Calculated properties

When ZnAlIrO<sub>4</sub> (space group Imma, #74) is calculated with DD-r2SCANH with spin-orbit coupling, the excess of the least direct gap over the band gap by DD-r2SCANH is 0.14 eV.